Calculated properties

We ran r²SCAN+rVV10 on the 180° DW on (10-10) in wurtzite-type Ga0.870Sc0.130N (zigzag IDB*, single disorder realization, 216 sites) and found that its average gallium bond length within a domain is 1.951 Å, its average scandium bond length within a domain is 2.065 Å, its d_mean(Ga) at the domain wall is 1.946 Å and its d_mean(Sc) at the domain wall is 2.067 Å.
When the 180° DW on (10-10) in wurtzite-type GaN (zigzag 180° wall with IDB* atomic structure, +4% biaxial strain ⊥ Ps) is calculated with r²SCAN+rVV10, the average gallium bond length within a domain is 1.985 Å, the d_mean(Ga) at the domain wall is 1.983 Å and the avg. Ga bond length, DW migration TS is 1.997 Å.